When InZrHf in No. 129 (under biaxial strain of -3.6% in the (110) plane) is calculated with r2SCAN, the lowest ω_opt(Γ) (< 0 if imaginary) is 74.63 1/cm.